Simulation summary

transition-state theory on rev-vdW-DF2//r2SCAN+rVV10 gives the reaction [C7H5O2]* + Hf(NMe2)4 → NMe2* + [C7H5O2]Hf(NMe2)3 (Hf(NMe2)4 = tetrakis(dimethylamido)hafnium) at a full inhibitor layer of benzoic acid (bound by PhCOOH + NH2* → C7H5O2* + NH3; 4.3 per nm²) on a-Si₃N₄ with 4.3 NH₂/nm² and 4.3 NH/nm² (supercell area 1.16 nm², p_gas = 10 Pa) (remark: not checked against measurements; from a constrained structure, not a true saddle; its edge-sharing tetrahedra may be unusually reactive; one patch of a glass that a learned potential made; the final products' energy is unknown; the slab has a lower form; with estimated vibrations) a log10(net TOF / s⁻¹) at 150 °C, without competing reactions of -118.4, a log10(net TOF / s⁻¹) at 250 °C, without competing reactions of -97.0 and a log10(net TOF / s⁻¹) at 350 °C, without competing reactions of -82.5.